CoPd in P-6m2, (11-20) surface, 9.3 Å film by PBEsol -> mean distance to the nearest neighbour 2.435 Å, distance between the film's outermost nuclei 8.100 Å, shortest distance between two atoms 2.294 Å
orthorhombic MoWSi4 in Cmmm, no. 65, (010)-oriented surface, 3.9 Å film by PBE -> mean distance to the nearest neighbour 2.510 Å, distance between the film's outermost nuclei 2.469 Å, shortest distance between two atoms 2.469 Å
InGa4PSb4 in Cm, (010) surface, 8.6 Å film by PBEsol -> mean distance to the nearest neighbour 2.542 Å, distance between the film's outermost nuclei 7.284 Å, shortest distance between two atoms 2.317 Å
B1 LuSe, (110)-oriented surface, 9.8 Å film by PBEsol -> mean distance to the nearest neighbour 2.739 Å, distance between the film's outermost nuclei 8.078 Å, shortest distance between two atoms 2.682 Å
cubic In in Fm-3m, no. 225, (001)-oriented surface, 21.6 Å film by PBE -> mean distance to the nearest neighbour 3.358 Å, distance between the film's outermost nuclei 19.07 Å, shortest distance between two atoms 3.335 Å
orthorhombic AuSr2C in Cmcm, no. 63, (001)-oriented surface, 10.0 Å film by PBEsol -> mean distance to the nearest neighbour 2.659 Å, distance between the film's outermost nuclei 7.669 Å, shortest distance between two atoms 2.476 Å
hexagonal CuCo in P-6m2, no. 187, (11-20)-oriented surface, 4.9 Å film by PBEsol -> mean distance to the nearest neighbour 2.350 Å, distance between the film's outermost nuclei 3.639 Å, shortest distance between two atoms 2.300 Å
monoclinic AsNbS4 in Cm, no. 8, 2D sheet, 2 layers by PBE+D3(BJ) -> mean distance to the nearest neighbour 2.392 Å, height between the outermost atoms 9.179 Å, mean spacing of the layers 5.906 Å